At the LDA level, a nanosheet of triclinic P2S3 in P-1 (2 layers) shows a calculated minimum direct band gap of 1.867 eV.

According to HSEsol, cubic Rb3OBr in Pm-3m has a calculated energy gap of 1.49 eV.

According to PBEsol, orthorhombic W2MoSi6 in C222 has a length of lattice vector a of 4.579 angstrom, a b of 7.941 angstrom, a lattice constant c of 6.598 angstrom, a density of 8.751 g/cm3, an average nearest-neighbor distance of 2.558 angstrom and a shortest interatomic distance of 2.552 angstrom.

According to PBE+D3(BJ), a nanosheet of trigonal ordered Sn0.75Ge0.25Se2 in P-3m1 (1 layer) has an E_f of -0.21 eV/atom.

According to optB88-vdW, Al6AsP5 in Cm has a directionally averaged hole effective mass (harmonic mean) of 0.336 m₀.

According to PBE, a (010)-oriented surface of monoclinic InGaAlN3 in Cm (6.5 Å film) has a calculated minimum direct band gap of 1.439 eV.

At the PBEsol level, orthorhombic Y3NbO7 in Cmcm shows a directionally averaged hole effective mass (harmonic mean) of 2.002 m₀.

At the PBEsol level, the (100) surface of Ni3Fe in I4/mmm (7.0 Å film) shows an electronic density of states near the Fermi level (within about 0.2 eV) of 1.155 states/eV per atom, a spin polarisation of the electronic states near the Fermi level of -64.34 % and a largest local spin magnetic moment μ_spin of 2.985 μB.